Simulation summary

When HfSi<sub>2</sub>O<sub>6</sub> [#21] (-2% uniaxial strain along [010]) is calculated with DFT-PBE, the E(ε) − E(0) is 1.595 meV per atom and the uniaxial stress (+ tensile, − compressive) is -1.454 GPa.
When MgCd4Se5 [I-4m2] (+2% uniaxial strain along [110]) is calculated with PET-OMAD-S (machine-learned potential), the E(ε) − E(0) is 0.845 meV per atom and the uniaxial stress (+ tensile, − compressive) is 0.501 GPa.
We ran PET-MAD-S 1.6 (machine-learned potential) on ordered Cd<sub>0.5</sub>Zn<sub>0.5</sub>S [#156] (-1% biaxial strain in the (0001) plane) and found that its E(ε) − E(0) is 1.499 meV per atom and its mean in-plane normal stress in the tension-positive convention is -1.084 GPa.
We ran PET-OMat-S (machine-learned potential) on Y<sub>3</sub>Sc<sub>3</sub>InN<sub>7</sub> [#160] (-0.75% biaxial strain in the (0001) plane) and found that its E(ε) − E(0) is 1.789 meV per atom and its mean in-plane normal stress in the tension-positive convention is -2.958 GPa.